Simulation summary

With LAK on r2SCAN geometries, we obtain for an In atom (neighbours O at 2.08, 2.12, 2.12, 2.15 and 2.53 Å; nearest metal Ga at 3.07 Å; 4.18 Å from the defect) at an O vacancy (charge +1; the missing O was bonded to 1 In, 1 Ga and 2 Zn; nearest metals Zn at 1.9 Å, Zn at 1.9 Å, In at 2.2 Å, Ga at 2.9 Å and Ga at 3.6 Å) in amorphous multicomponent oxide with In, Ga and Zn cations in a mole ratio of 1:1:2 (remark: a learned potential made the glass; it may ionize in a larger cell; this form is never the stable one in HSE06) a net s spin on the atom (in its PAW sphere) of 0.003 electrons, a net p spin on the atom (in its PAW sphere) of 0.001 electrons and a net d spin on the atom (in its PAW sphere) of 0.000 electrons.
Calculations on the reaction MoCl2(CO)(g) → MoCl2(g) + CO(g) with r2SCAN-D4//ωB97X-D3(BJ) (remark: not checked against measurements; a ground state's spin is unsure) yield a bond dissociation energy at 0 K of 1.31 eV.
With r2SCAN+rVV10, we obtain for the reaction Si-O + HF → Si-F + H-O of one molecule with one Si-O bond in low-density a-SiO2 (at one 1.61 Å bond picked as typical, with the attacked Si bonded to 4 O, and the leaving O to 2 Si at an angle of 146° to the bond, with the molecule beside it, before it reacts) (remark: the glass is a bond-switching model) a Bader charge of the attacked Si of 3.25 e, a Bader charge of the leaving O of -1.63 e, a Bader charge of the molecule's F of -0.80 e and a Bader charge of the transferred H of 0.77 e.
Calculations on the gas-phase dissociative electron attachment e⁻ + Bi(NMe2) → Bi + NMe2⁻ with PBE0-D3(BJ)//ωB97X-D3(BJ) (remark: not checked against measurements; a ground state's spin is unsure) yield a thermochemical threshold energy at 0 K of 1.14 eV.
Calculations on the gas-phase dissociation HfCl2(OMe)2 → HfCl2(OMe) + OCH3 with r2SCAN-D4//ωB97X-D3(BJ) (remark: not checked against measurements) yield a bond dissociation energy at 0 K of 5.05 eV.
With r²SCAN, we obtain for a germanium vacancy close to the interface between SiO2 and Si0.75Ge0.25(001) strained to the Si lattice constant (6.3 Å into the Si0.75Ge0.25 from interface 1, at a site bonded to 1 Ge + 3 Si, Fermi level at the VBM of Si0.75Ge0.25, against Ge) (remark: one site in one model; a nearby site is lower; a lower state of another sort isn't counted; not checked against measurements) a formation energy (charge +1) of 3.93 eV.
Calculations on the reaction Ta(CH3)3(NH2)Cl2* + H* → Ta(CH3)2(NH2)Cl2* + CH4* on N-terminated ε-TaN(10-11) with rev-vdW-DF2 (remark: the barrier may be far too high, as the path may not begin at the reactant's lowest pose; the path may not begin at the reactant's pose) yield a Ta-C distance in the transition state (breaking bond) of 2.39 Å, a C-H distance in the transition state (forming bond) of 1.65 Å, a magnitude of the transition state's imaginary frequency (rigid slab) of 323 cm-1, a net Bader charge on the adsorbate in the transition state of -0.65 e and a zero-point correction to the forward barrier of -0.06 eV.
Calculations on an In atom (bonded to 6 O at 2.10 to 2.28 Å) in amorphous In-Ga-O with In:Ga = 1:1 (defect-free, quenched sample 1) with r²SCAN (remark: such values missed their lab check, which had only other elements; a learned potential made the glass) yield a quadrupole coupling C_Q of ¹¹⁵In of 104 MHz and a field-gradient asymmetry η of 0.70.
With r2SCAN-D4//ωB97X-D3(BJ), we obtain for the initial complex formed between Ni(PF3)3 and SiH2Cl2 in the gas phase before the oxidative-addition step that yields Ni(SiH2Cl)Cl(PF3)3 (singlet) (remark: not checked against measurements) an enthalpy at 298 K relative to the separated reactants of -89.4 kJ/mol.
Calculations on an excess carbon atom in a-Ta36Si14N50 (in one cell, at the most stable site, with nearby atoms Si 1.91, Ta 2.09, Ta 2.25, Ta 2.29, Ta 2.30 Å away, without zero-point energy) with PBEsol on rescaled r2SCAN geometries (remark: not checked against measurements; the glass itself settled at a site, which makes this unsure; a learned potential made the glass) yield a solution energy at the most stable site (per atom, from diamond) of 0.13 eV.
Calculations on a reaction intermediate (ZrCl4 + SiF2 → Zr(SiClF2)Cl3, insertion, gas phase) (singlet, with both the old and the new bonds) with PBE0-D3(BJ)//ωB97X-D3(BJ) (remark: not checked against measurements) yield an enthalpy at 298 K relative to the separated reactants of -40.5 kJ/mol.
With LAK on r2SCAN geometries, we obtain for a Ga atom (bonded to 4 O; to 5 O without the defect; 2.51 Å from the defect) at interstitial H (charge -1; as a hydroxyl; nearest metals Zn at 2.4 Å, Ga at 2.5 Å, Ga at 2.5 Å, In at 2.7 Å and Zn at 3.2 Å) in amorphous InGaZnO4 (remark: such values missed their lab check; a learned potential made the glass; metals trap two of the electrons, and in HSE06 such forms are almost never as stable as charge +1; includes a lasting rearrangement of the glass) a quadrupole coupling C_Q of ⁷¹Ga of 7.7 MHz.
With LAK ΔSCF on r2SCAN geometries, we obtain for an O atom (bonded to 2 Hf at 1.96 to 2.03 Å with an angle of 112°; 4.9 Å into the amorphous HfO2 from the electrode's outer plane) in a stack of amorphous HfO2 between Ru(0001) electrodes (remark: atoms' shifts narrowly missed their lab check; one small model of the interface; the stack has a lower, rebuilt form; the shift's zero is unsure by a few tenths of an eV) a core-level O 1s binding-energy shift (relative to the mean line 3 to 5.5 Å from the metal in the amorphous HfO2) of -0.90 eV.
With r2SCAN+rVV10, we obtain for an inhibitor layer of 1-octanethiol (bound by OctSH → C8H17S* + ½ H2) on bare Cu(111) (1.48 nm² cell) (remark: this method missed its lab check on layers' densities and losses) a reaction energy per added molecule (from 0 to 0.7 per nm²) of -2.06 eV, a reaction energy per added molecule (from 0.7 to 1.3 per nm²) of -2.13 eV, a reaction energy per added molecule (from 1.3 to 2 per nm²) of -2.07 eV, a reaction energy per added molecule (from 2 to 2.7 per nm²) of -1.35 eV, a reaction energy per added molecule (from 2.7 to 3.4 per nm²) of -1.88 eV and a reaction energy per added molecule (from 3.4 to 4 per nm²) of -2.20 eV.
Calculations on the gas-phase reaction GeH2Et2 → GeH2Et + Et with a collision-limit estimate on CCSD(T)//PBE0-D3(BJ) (remark: not checked against measurements) yield a log10 of an upper bound on the high-pressure rate constant in s⁻¹ (200 °C) of -14.8, a log10 of an upper bound on the high-pressure rate constant in s⁻¹ (300 °C) of -8.7 and a log10 of an upper bound on the high-pressure rate constant in s⁻¹ (400 °C) of -4.4.
With LAK + Boltzmann transport with a constant relaxation time, we obtain for Au2BaSb2 (space group P2_1/m) (r2SCAN structure, axes b < a < c) (remark: the same calculation in r2SCAN missed its lab check on Hall coefficients for a constant mean free path; without dispersion, so weakly bound layers or chains may lie too far apart; so anisotropic that a polycrystal's value can lie far from the mean) an ordinary weak-field Hall coefficient at 295 K (negative if electron-like) (averaged over directions) of 5.58 ×10⁻¹⁰ m³/C.
Calculations on the reaction Al(hfac)Cl* → AlCl* + hfac* on Al-terminated θ-CuAl2(001) (hfac: hexafluoroacetylacetonate) with harmonic transition-state theory on r2SCAN+rVV10//rev-vdW-DF2 (remark: the same calculation in rev-vdW-DF2 missed its lab check on barriers; the surface itself rearranges; DFT didn't follow the whole path) yield a log10 of the backward rate constant in s⁻¹ (300 °C, per site at unit coverages) of 10.0.
With transition-state theory with Eckart tunneling on PW6B95-D3(BJ)//ωB97X-D3(BJ), we obtain for the gas-phase reaction Mo(cyclo[CH2CHCHCHCHCHCH])(CO)2 + Si(NH2)4 → MoH(cyclo[CH2CHCHCHCHCHCH])(NHSi(NH2)3)(CO)2 (second reactant: a molecular model of an amino group; surface modeled: silicon nitride) (remark: not checked against measurements) a log10 of the rate constant in cm³ molecule⁻¹ s⁻¹ (100 °C, high-pressure limit) of -19.1, a log10 of the rate constant in cm³ molecule⁻¹ s⁻¹ (200 °C, high-pressure limit) of -18.3, a log10 of the rate constant in cm³ molecule⁻¹ s⁻¹ (300 °C, high-pressure limit) of -17.8 and a log10 of the rate constant in cm³ molecule⁻¹ s⁻¹ (400 °C, high-pressure limit) of -17.4.
With CCSD(T)//ωB97X-D3(BJ), we obtain for the gas-phase dissociative ionization e⁻ + iPrNH2 → CH3CHNH2⁺ + CH3 + 2 e⁻ (parent molecule: isopropylamine) a thermochemical threshold energy at 0 K of 9.19 eV.
Calculations on the Σ5 (430)/(100)[001] asymmetric tilt grain boundary in CsCl-type RuAl with r2SCAN + Landauer transport (remark: this method missed its lab check on pure metals' clean boundaries) yield a specific resistance of 1.96 fΩ m², a mean electron reflection probability (incident from the (430) grain) of 73.0 %, a mean electron reflection probability (incident from the (100) grain) of 71.0 % and a Landauer conductance per area of 0.3677 ×10¹⁵ S/m².
Calculations on (2,4-dimethylpentadienyl)(ethylcyclopentadienyl)ruthenium adsorbed on a full inhibitor layer of butanethiol (bound by BuSH → C4H9S* + ½ H2; 5.6 per nm²), less one molecule per cell, on clean TiN(100) (1.78 nm² cell, gas at 10 Pa) with transition-state theory on optB88-vdW//r2SCAN+rVV10 (remark: not checked against measurements; its electronic state is in doubt; the reference layer relaxed to a lower form; with estimated vibrations) yield a log10 of the equilibrium fractional coverage by the intact molecule, ignoring reactions (250 °C) of -8.5.
With transition-state theory on r2SCAN+rVV10 with PBEsol's prefactor, we obtain for a single Ru adatom on Rh(111) (remark: this method missed its lab check on barriers; functionals disagree on its spin; the slab's magnetism may be an artefact) a rate per path of hopping in the easiest direction (25 °C) of 1.2e+10 s⁻¹, a rate per path of hopping in the easiest direction (100 °C) of 3.5e+10 s⁻¹ and a rate per path of hopping in the easiest direction (250 °C) of 1.2e+11 s⁻¹.
Calculations on wurtzite GaN with Be on 6.25% of the cation sites and compensating vacancies on 2.08% of the N sites (stress-free, one quasi-random Ga45Be3N47 cell, lowest unconstrained path found for polarization reversal in 48 formula units) with r2SCAN+rVV10 (remark: not checked against measurements) yield a switching barrier of 112.4 meV per formula unit.
With ωB97X-D3(BJ), we obtain for the transition state of the gas-phase protolysis Pt(MeCp)(CH3)3 + HCOOH → Pt(HCOO)(MeCp)(CH3)2 + CH4 (singlet path, step 2 of 2) a Pt-C distance (bond that the reaction breaks) of 2.54 Å, a Pt-C Mayer bond order (bond that the reaction breaks) of 0.34, a H-O distance (bond that the reaction breaks) of 2.06 Å, a H-O Mayer bond order (bond that the reaction breaks) of 0.08, a Pt-O distance (bond that the reaction forms) of 3.01 Å and a Pt-O Mayer bond order (bond that the reaction forms) of 0.14.